Calculations on Ga2Fe5Mn5 (space group Cm) with DFT-r2SCAN yield a theoretical density of 7.44 g cm⁻³, a formation energy with respect to competing phases of 93 meV atom⁻¹, an atomization energy per atom of 3.78 eV per atom and a total DOS at the Fermi energy of 0.57 per eV per atom.